Calculated properties

crystal & symmetry & system & functional & change in volume [%] \\
\hline
NiRuSi$_{4}$ & R$\bar{3}$m & 6 GPa & GGA-PBEsol & -3.319 \\